We ran DFT-PBE on Y3Fe2Ga9 intermetallic in No. 12 and found that its volume is 18 Å³/atom. When copper aluminum gallium oxide (Cu4Al3GaO8) in No. 164 is calculated with DFT-PBEsol, the volume is 10 Å³/atom.